Calculations on a C atom (bonded to 3 H and C; one of 8 alike) of intact adsorbed Hf(OiPr)4 on α-cristobalite SiO₂(101) slab with single (Q3) silanols at a coverage of 4.9 nm⁻² (areal coverage of 0.61 per square nanometer) with r2SCAN on r2SCAN+rVV10 geometries (remark: at best metastable, as a reacted form is lower) yield a ground-state partial charge on C from Bader analysis of -0.05 e, a Bader charge of C with the core hole (hole charge included) of -1.11 e, an adsorbate Bader electron gain in the core-hole state (overstates charge transfer) of 0.05 and a full span of initial-state C 1s XPS shifts within the set of like atoms (highest − lowest) of 0.22 eV.
With r2SCAN on r2SCAN+rVV10 geometries, we obtain for a C atom (in C6H19N2Si, which has no bond to the surface; bonded to 3 H and Si; C-Si 1.87 Å) of reacted SiMe2(NMe2)2 (turned into C6H19N2Si (with H from the slab, with no bond to the surface)) on Ru(0001), with a full layer of H in fcc hollows (coverage 0.99 per nm²) (remark: other products may be lower) a ground-state partial charge on C from Bader analysis of -0.77 e.
With r2SCAN on r2SCAN+rVV10 geometries, we obtain for a C atom (bonded to 2 H, C and S) of intact adsorbed EtSH on fluorinated (1̄11) face of monoclinic-phase HfO₂ carrying 18.3 fluorine atoms per square nanometer (areal coverage of 0.76 per square nanometer) (remark: the surface is metastable, as it has a lower form; a bond of the surface opens) a ground-state partial charge on C from Bader analysis of -0.09 e, a Bader charge of C with the core hole (hole charge included) of -1.07 e and an adsorbate Bader electron gain in the core-hole state (overstates charge transfer) of 0.12.
With r2SCAN on r2SCAN+rVV10 geometries, we obtain for a C atom (in C3H9Si; bonded to 3 H and Si; one of 3 alike) of reacted SiMe3Cl (split into C3H9Si (on O) and Cl (on Mo)) on (110) surface of molybdenum with a 2×1 superstructure of oxygen in threefold hollows at half-monolayer coverage (areal coverage of 0.89 per square nanometer) (remark: other products may be lower) a ground-state partial charge on C from Bader analysis of -0.78 e, a Bader charge of C with the core hole (hole charge included) of -1.44 e, an adsorbate Bader electron gain in the core-hole state (overstates charge transfer) of 0.25 and a full span of initial-state C 1s XPS shifts within the set of like atoms (highest − lowest) of 0.15 eV.